At the DFT-LDA level, BaIn2SnO6 (space group R3) shows an electron effective mass of 0.20 m_e.
At the DFT (PBEsol) level, Ca3SbBr3 (space group Pm-3m) shows an electron effective mass of 0.37 m_e.
At the r2SCAN meta-GGA level, Cs3KH4O4 (space group P1) shows an electron effective mass of 0.40 m_e.
At the sX-LDA level, H4SnNI3 (space group R3) shows an electron effective mass of 0.29 m_e.
At the DFT-LDA level, LiBaScP2 (space group I-4m2) shows an electron effective mass of 0.30 m_e.
According to optB88-vdW, BaSr5Si2O10 (space group Fmm2) has an electron effective mass of 0.43 m_e.
According to WC, Ag2InBS4 (space group I-4) has an electron effective mass of 0.16 m_e.
At the DFT-LDA level, CsRbI2 (space group P4/mmm) shows an electron effective mass of 0.25 m_e.
According to DFT (PBEsol), KIn3Br4 (space group Cmmm) (remark: doubtful) has an electron effective mass of 0.28 m_e.
At the HLE17 level, LuTiNO2 (space group I212121) shows an electron effective mass of 0.99 m_e.
At the r2SCAN+D3(BJ) level, BiSbSeTe2 (space group P2/m) shows an electron effective mass of 0.10 m_e.
At the DFT-LDA level, Ba3Ca3Bi2SbH3 (space group R32) shows an electron effective mass of 0.26 m_e.
At the DFT (PBEsol) level, BaTiPb2O6 (space group P4mm) shows an electron effective mass of 0.26 m_e.
According to DFT-LDA, CsZnSb (space group R3m) (remark: doubtful) has an electron effective mass of 0.06 m_e.
According to r2SCAN+rVV10, HfZrCo2As2 (space group P-4m2) (remark: doubtful) has an electron effective mass of 1.46 m_e.
At the r2SCAN meta-GGA level, AlGa5N6 (space group R3) shows an electron effective mass of 0.21 m_e.
According to TASK, LaGaSe2 (space group P21) has an electron effective mass of 0.39 m_e.
According to r2SCAN meta-GGA, SrAg2GeS4 (space group I222) has an electron effective mass of 0.26 m_e.
At the r2SCAN+D3(BJ)-ATM level, Zn3CdO2Se2 (space group C2) shows an electron effective mass of 0.11 m_e.
According to r2SCAN meta-GGA, Mg2CdHgS2Se2 (space group Pmm2) has an electron effective mass of 0.18 m_e.
At the N12 level, In3ScAl2Sb6 (space group Pmm2) (remark: doubtful) shows an electron effective mass of 0.38 m_e.
At the HLE17 level, HfSe2Br2 (space group P-1) (remark: doubtful) shows an electron effective mass of 2.54 m_e.
At the DFT (PBEsol) level, ZnGeN2 (space group R-3m) shows an electron effective mass of 0.43 m_e.
According to r2SCAN-L, CsAgPtF6 (space group P312) (remark: doubtful) has an electron effective mass of 3.81 m_e.